First-principles data

LaAgO2 in R-3m (at 10 GPa) was studied in r2SCAN, where its cell volume per atom equals 17.9 Å3/atom. Within rSCAN, copper monoxide (CuO) in No. 131 (+2.4% biaxial strain parallel to (001)) is found to have a density of states within about 0.2 eV of the Fermi energy of 0.521 states/eV per atom and a ⟨vF⟩ of 3.163 10⁵ m/s.